We ran PBEsol on rescaled r²SCAN geometries on the Ru-H pair (Ru on Cu's site and interstitial H) in Cu (space group Fm-3m) (108-site supercell) (remark: not checked against measurements) and found that its binding energy (of the most stable configuration found, positive if they attract) is 0.294 eV.